Computed values

formula, space group, theory, result
BaIn2Ge2, Pnma, r2SCAN, average QTAIM charge of Ba 1.33 e; average QTAIM charge of In 0.25 e; average QTAIM charge of Ge -0.92 e
VMn4Ru, C2, r2SCAN, formation enthalpy 0.08 eV atom⁻¹